DFT results

Calculations on the point defect Na_Nb (site 1 of 3) in 4H-niobium diselenide [P-6m2, No. 187] (1 of 16 replaced) with rVV10 (remark: doubtful: the cells may differ in a second way, such as a distortion that only some of them made, so their differences needn't come from the stated change) yield a D(E) averaged from about 0.4 eV below to about 0.4 eV above E_F of 0.698 states/eV per atom.
Calculations on the Sr2IrN2(001) surface [I4/mmm, No. 139] (18.6 Å slab) with vdW-DF-cx yield a D(E) averaged from about 0.2 eV below to about 0.2 eV above E_F of 0.747 states/eV per atom.
Calculations on the SrMgHfPt2(100) surface [I-4m2, No. 119] (6.5 Å slab) with PBEsol yield a workfunction of 3.53 eV.
Calculations on the point defect Co_Pt in Sr2PtH4 [I4/mmm, No. 139] (1 of 5 replaced) with r2SCAN yield a total magnetic moment per cell of 1 μ_B.
Calculations on the Li2CuSn2(001) surface [I41/amd, No. 141] (9.6 Å slab) with HSE06 yield a calculated E_gap of 0.00 eV.
Calculations on Au2CuAgS8 [P2, No. 3] with r2SCAN yield a median optical transition energy of 1.751 eV and a mixing energy relative to AuAgS4 and AuCuS4 in the P2/c structure of 14.99 meV/atom.
Calculations on the point defect Al_B (next to 3 N) in B5N4As [Imm2, No. 44] (1 of 25 replaced) with SOGGA yield a D(E) averaged from about 0.4 eV below to about 0.4 eV above E_F of 0.034 states/eV per atom.
Calculations on the point defect Cu_Mo (site 1 of 2) in molybdenum mononitride (MoN) [P31c, No. 159] (1 of 16 replaced) with PBEsol yield a D(E) averaged from about 0.4 eV below to about 0.4 eV above E_F of 0.438 states/eV per atom.
With mBEEF, we obtain for the point defect S_Ge in GeAs2Te4 [R-3m, No. 166] (1 of 4 replaced) (remark: doubtful: it includes the strain energy of another functional's geometry) a substitution energy of 1.49 eV.
With r2SCAN, we obtain for CsSiP2O7F [P21, No. 4] a lattice constant a of 4.561 Å, a unit-cell parameter b of 8.077 Å and a c-axis lattice parameter of 9.638 Å.
With WC, we obtain for the CaRu2As2(100) surface [I4/mmm, No. 139] (8.3 Å slab) (remark: doubtful: it includes the strain energy of another functional's geometry) a surface energy σ of 1.61 J m⁻².
Calculations on the (100) surface of LaPtGa2Al [Imm2] (17.0 Å film) with rev-vdW-DF2 yield a D(E) averaged from about 0.2 eV below to about 0.2 eV above E_F of 0.572 states/eV per atom.
With r2SCAN, we obtain for Ba2SrY3Ag3In3 [Imm2, No. 44] a calculated E_gap of 0.00 eV.
With r2SCAN+rVV10, we obtain for the neutral point defect V_Al in Pt2CuAl2 [P4/mbm, No. 127] (30 atoms per supercell) a D(E) averaged from about 0.4 eV below to about 0.4 eV above E_F of 0.243 states/eV per atom.
With r2SCAN+rVV10, we obtain for the TiCrMnAl(110) surface [F-43m, No. 216] (8.4 Å slab) (remark: doubtful: it includes the strain energy of another functional's geometry) a surface energy σ of 2.22 J m⁻².
Calculations on a free-standing 2D crystal of Hf2PtSe3Te3 [Cm, No. 8] (1-layer) with HSE12s (remark: doubtful: the cells may differ in a second way, such as a distortion that only some of them made, so their differences needn't come from the stated change) yield a calculated E_gap of 0.88 eV.
With HSE06, we obtain for the point defect Hg_Al (3-fold site) in LaRhAl5 [P4/mmm, No. 123] (1 of 20 replaced) (remark: doubtful) a substitution energy of 0.82 eV.
With r2SCAN, we obtain for a film, in (110) orientation, of Pd8Cu (t_film ≈ 12 Å, surface ∥ parent {100}_cubic) a workfunction of 5.08 eV.
With PET-OMat-S (machine-learned potential), we obtain for the NbSiC2(100) surface [Pmn21, No. 31] (9.5 Å slab) a surface energy σ of 1.88 J m⁻².
With r2SCAN, we obtain for K2SnSeTe [P-1, No. 2] a lattice constant a of 4.484 Å, a unit-cell parameter b of 9.203 Å and a c-axis lattice parameter of 9.794 Å.
Calculations on WMoGe2Si2 [Amm2, No. 38] with PET-MAD-S 1.6 (machine-learned potential) yield a Voigt–Reuss–Hill shear modulus of 153.3 GPa, an aggregate Young's modulus Y (VRH) of 359.8 GPa, a ν_VRH of 0.174, an aggregate compressional wave velocity V_P of 6.421 km/s, a transverse sound velocity v_t of the polycrystalline aggregate of 4.035 km/s and a Debye temperature from elastic wave velocities of 546.8 K.
With HISS, we obtain for the neutral point defect Au_Zr in Zr3RhNiAuZn3 [P3, No. 143] (27 atoms per supercell) a D(E) averaged from about 0.4 eV below to about 0.4 eV above E_F of 0.478 states/eV per atom.
Calculations on the (11-20) surface of Ba4Rh2AuZn [P-6m2] (4.5 Å film) with PBEsol yield a surface energy σ of 0.53 J m⁻².
Calculations on the CuPd6AuSn4(10-10) surface [P-3m1, No. 164] (3.9 Å slab) with r2SCAN yield a D(E) averaged from about 0.2 eV below to about 0.2 eV above E_F of 0.457 states/eV per atom.
Calculations on ZrSn2S6 [P-31m, No. 162] with LDA yield a C33 of 34.63 GPa, a C44 of 11.98 GPa and a ν_VRH of 0.273.
With PBEsol, we obtain for the YCu2Zn(100) surface [Pnma, No. 62] (10.2 Å slab) a D(E) averaged from about 0.2 eV below to about 0.2 eV above E_F of 0.458 states/eV per atom.
Calculations on the YZnSn2(100) surface [P4/nmm, No. 129] (4.3 Å slab) with HSE06 yield a D(E) averaged from about 0.2 eV below to about 0.2 eV above E_F of 0.628 states/eV per atom.
Calculations on the orthorhombic dicobalt silicide(110) surface (4.4 Å slab) with PBEsol yield a net spin moment of 0.60 μ_B/atom.
With r2SCAN, we obtain for the neutral point defect V_Al (next to 8 Cu and 4 Ni) in NiCu5Al2 [P4/mmm, No. 123] (32 atoms per supercell) a mean outward relaxation of the nearest neighbours around the defect of -0.027 Å and a maximum displacement of a host atom from its unrelaxed position of 0.054 Å.
Calculations on the MnNi5(100) surface [Cmmm, No. 65] (7.0 Å slab) with vdW-DF2 (remark: doubtful: it includes the strain energy of another functional's geometry) yield a surface energy σ of 1.73 J m⁻².
With HSE12, we obtain for Pb4SnSe5 [C2/m] a calculated lowest direct bandgap of 0.655 eV.
With LDA, we obtain for a film, in (001) orientation, of Y6Ru5Ag (t_film ≈ 7 Å, surface ∥ parent {110}_cubic) a workfunction of 3.48 eV.